{"compound": "LaCrIrO6", "space_group": "P-31c", "method": "r2SCAN+U", "magnitude of CQ(Cr) [MHz]": 2.01, "highest NQR transition frequency for Cr [MHz]": 1.01, "zz component of the O electric-field-gradient tensor in its principal axis system [×10²¹ V/m²]": 6.00, "electric field gradient asymmetry η at the oxygen nucleus": 0.20, "magnitude of CQ(O) [MHz]": 3.71, "highest NQR transition frequency for O [MHz]": 1.11}
{"compound": "BaAu10Al2", "space_group": "Fmmm", "method": "r2SCAN", "magnitude of CQ(Al) [MHz]": 1.47, "highest NQR transition frequency for Al [MHz]": 0.426}
{"compound": "Na2BaNpCl8", "space_group": "P2/m, no. 10", "method": "r2SCAN+U", "magnitude of CQ(Ba) [MHz]": 85.4, "highest NQR transition frequency for Ba [MHz]": 46.3}
{"compound": "HfTiSnC", "space_group": "P-3m1, no. 164", "method": "r2SCAN", "magnitude of CQ(Ti) [MHz]": 11.8, "highest NQR transition frequency for Ti [MHz]": 2.54, "zz component of the Sn electric-field-gradient tensor in its principal axis system [×10²¹ V/m²]": -29.0, "electric field gradient asymmetry η at the tin nucleus": 0.00}
{"compound": "Hf4Pd7Ga6", "space_group": "Im-3m, no. 229", "method": "r2SCAN", "magnitude of CQ(Ga) [MHz]": 8.12, "highest NQR transition frequency for Ga [MHz]": 4.06}
{"compound": "TaW2MnB4", "space_group": "Pmm2, no. 25", "method": "r2SCAN", "magnitude of CQ(Mn) [MHz]": 13.5, "highest NQR transition frequency for Mn [MHz]": 3.69}
{"compound": "KPdBrF2", "space_group": "Cmcm", "method": "r2SCAN", "magnitude of CQ(Br) [MHz]": 290, "highest NQR transition frequency for Br [MHz]": 145, "zz component of the F electric-field-gradient tensor in its principal axis system [×10²¹ V/m²]": 15.4, "electric field gradient asymmetry η at the fluorine nucleus": 0.00}
{"compound": "CaLaSn", "space_group": "P4/nmm, no. 129", "method": "r2SCAN", "magnitude of CQ(La) [MHz]": 10.1, "highest NQR transition frequency for La [MHz]": 2.16, "zz component of the Sn electric-field-gradient tensor in its principal axis system [×10²¹ V/m²]": 2.29, "electric field gradient asymmetry η at the tin nucleus": 0.00}
{"compound": "KNaCmTaO5", "space_group": "P4/nmm, no. 129", "method": "r2SCAN", "magnitude of CQ(Na) [MHz]": 1.81, "highest NQR transition frequency for Na [MHz]": 0.906, "zz component of the Ta electric-field-gradient tensor in its principal axis system [×10²¹ V/m²]": 24.1, "electric field gradient asymmetry η at the tantalum nucleus": 0.00, "magnitude of CQ(Ta) [MHz]": 1849, "highest NQR transition frequency for Ta [MHz]": 396}
{"compound": "Ba2MnNpS6", "space_group": "C2/m, no. 12", "method": "r2SCAN", "magnitude of CQ(Mn) [MHz]": 3.02, "highest NQR transition frequency for Mn [MHz]": 0.823}
{"compound": "BaAlSi4O3N5", "space_group": "Cmc21", "method": "r2SCAN", "magnitude of CQ(Al) [MHz]": 11.0, "highest NQR transition frequency for Al [MHz]": 3.08}
{"compound": "Y3AgAu2In3", "space_group": "P-62m, no. 189", "method": "r2SCAN", "magnitude of CQ(In) [MHz]": 108, "highest NQR transition frequency for In [MHz]": 18.0}
{"compound": "C18H13NO", "space_group": "C2/c, no. 15", "method": "r2SCAN+rVV10", "magnitude of CQ(N) [MHz]": 5.50, "highest NQR transition frequency for N [MHz]": 4.14}
{"compound": "Sc3NiCu2Al3", "space_group": "P-62m", "method": "r2SCAN", "magnitude of CQ(Ni) [MHz]": 12.8, "highest NQR transition frequency for Ni [MHz]": 6.41, "zz component of the Cu electric-field-gradient tensor in its principal axis system [×10²¹ V/m²]": 4.92, "electric field gradient asymmetry η at the copper nucleus": 0.00, "magnitude of CQ(Cu) [MHz]": 26.2, "highest NQR transition frequency for Cu [MHz]": 13.1}
{"compound": "SrNiIn4", "space_group": "Cmcm, no. 63", "method": "r2SCAN", "magnitude of CQ(Ni) [MHz]": 4.46, "highest NQR transition frequency for Ni [MHz]": 2.24}
{"compound": "MgIr2Cu", "space_group": "C2/m, no. 12", "method": "r2SCAN", "magnitude of CQ(Cu) [MHz]": 23.5, "highest NQR transition frequency for Cu [MHz]": 12.2}
{"compound": "V2RuPd6", "space_group": "C2/m, no. 12", "method": "r2SCAN", "magnitude of CQ(Ru) [MHz]": 50.4, "highest NQR transition frequency for Ru [MHz]": 15.1}
{"compound": "NaLa(CO3)2", "space_group": "Pmc21, no. 26", "method": "r2SCAN", "magnitude of CQ(La) [MHz]": 6.35, "highest NQR transition frequency for La [MHz]": 1.36}
{"compound": "ZrVGa2", "space_group": "Pnma, no. 62", "method": "r2SCAN", "magnitude of CQ(V) [MHz]": 2.99, "highest NQR transition frequency for V [MHz]": 0.613}
{"compound": "Sc2Cu2Ga", "space_group": "Immm", "method": "r2SCAN", "magnitude of CQ(Cu) [MHz]": 24.7, "highest NQR transition frequency for Cu [MHz]": 12.4, "zz component of the Ga electric-field-gradient tensor in its principal axis system [×10²¹ V/m²]": 4.84, "electric field gradient asymmetry η at the gallium nucleus": 0.12, "magnitude of CQ(Ga) [MHz]": 20.0, "highest NQR transition frequency for Ga [MHz]": 10.0}
{"compound": "Sc2Zn2Al", "space_group": "Immm, no. 71", "method": "r2SCAN", "magnitude of CQ(Zn) [MHz]": 5.45, "highest NQR transition frequency for Zn [MHz]": 1.62, "zz component of the Al electric-field-gradient tensor in its principal axis system [×10²¹ V/m²]": 0.84, "electric field gradient asymmetry η at the aluminum nucleus": 0.00, "magnitude of CQ(Al) [MHz]": 2.98, "highest NQR transition frequency for Al [MHz]": 0.894}
{"compound": "CsK2IBr4", "space_group": "C2/c, no. 15", "method": "r2SCAN+rVV10", "magnitude of CQ(I) [MHz]": 2943, "highest NQR transition frequency for I [MHz]": 883}
{"compound": "CaLa4Al2", "space_group": "R-3m", "method": "r2SCAN", "magnitude of CQ(Al) [MHz]": 0.566, "highest NQR transition frequency for Al [MHz]": 0.170}
{"compound": "Zr3ZnAl3Ge2", "space_group": "P-62m, no. 189", "method": "r2SCAN", "magnitude of CQ(Zn) [MHz]": 0.599, "highest NQR transition frequency for Zn [MHz]": 0.180, "zz component of the Al electric-field-gradient tensor in its principal axis system [×10²¹ V/m²]": 0.98, "electric field gradient asymmetry η at the aluminum nucleus": 0.90, "magnitude of CQ(Al) [MHz]": 3.46, "highest NQR transition frequency for Al [MHz]": 0.930}
{"compound": "In(SeH)Se", "space_group": "Cc, no. 9", "method": "r2SCAN+rVV10", "magnitude of CQ(H) [MHz]": 0.106, "highest NQR transition frequency for H [MHz]": 0.083}
{"compound": "La2RuRh4B4", "space_group": "Fmmm, no. 69", "method": "r2SCAN", "magnitude of CQ(Ru) [MHz]": 86.8, "highest NQR transition frequency for Ru [MHz]": 23.1, "zz component of the B electric-field-gradient tensor in its principal axis system [×10²¹ V/m²]": 0.65, "electric field gradient asymmetry η at the boron nucleus": 0.95, "magnitude of CQ(B) [MHz]": 0.635, "highest NQR transition frequency for B [MHz]": 0.363}
{"compound": "Ca2MgGeN", "space_group": "P4/mmm", "method": "r2SCAN", "magnitude of CQ(Mg) [MHz]": 30.5, "highest NQR transition frequency for Mg [MHz]": 9.14, "zz component of the Ge electric-field-gradient tensor in its principal axis system [×10²¹ V/m²]": 11.9, "electric field gradient asymmetry η at the germanium nucleus": 0.00, "magnitude of CQ(Ge) [MHz]": 56.4, "highest NQR transition frequency for Ge [MHz]": 9.41}
{"compound": "SrCaMnTiO6", "space_group": "Pma2", "method": "r2SCAN+U", "magnitude of CQ(Ca) [MHz]": 1.64, "highest NQR transition frequency for Ca [MHz]": 0.347, "zz component of the Mn electric-field-gradient tensor in its principal axis system [×10²¹ V/m²]": -4.45, "electric field gradient asymmetry η at the manganese nucleus": 0.04, "magnitude of CQ(Mn) [MHz]": 35.5, "highest NQR transition frequency for Mn [MHz]": 10.6}
{"compound": "Zr3PdCu2Al3", "space_group": "P-62m, no. 189", "method": "r2SCAN", "magnitude of CQ(Pd) [MHz]": 82.2, "highest NQR transition frequency for Pd [MHz]": 24.6, "zz component of the Cu electric-field-gradient tensor in its principal axis system [×10²¹ V/m²]": -3.00, "electric field gradient asymmetry η at the copper nucleus": 0.00, "magnitude of CQ(Cu) [MHz]": 16.0, "highest NQR transition frequency for Cu [MHz]": 7.98}
{"compound": "CaHfTeO6", "space_group": "P-31c, no. 163", "method": "r2SCAN", "magnitude of CQ(O) [MHz]": 6.23, "highest NQR transition frequency for O [MHz]": 1.85}
{"compound": "ZrNb2Ge", "space_group": "Cmcm, no. 63", "method": "r2SCAN", "magnitude of CQ(Ge) [MHz]": 11.6, "highest NQR transition frequency for Ge [MHz]": 1.81}
{"compound": "BaNi4As3", "space_group": "P4/mmm", "method": "r2SCAN", "magnitude of CQ(Ni) [MHz]": 5.08, "highest NQR transition frequency for Ni [MHz]": 2.57}